First-principles data

r²SCAN+rVV10 gives Al$_3$CO$_2$ (P3, no. 143) a volume of 10 Å³/atom.
DFT-HSE06 predicts that MgZnTe$_2$ (P$\bar{4}$m2, no. 115) has a calculated band gap of 2.5 eV.
DFT-r2SCAN predicts that Hf$_2$W$_3$Tc$_2$Zn (P4/mmm, no. 123) has a volume of 16 Å³/atom.
r²SCAN+rVV10 gives Zn$_2$Sb$_2$S$_5$ (Cmc2$_1$, no. 36) a calculated band gap of 1.4 eV.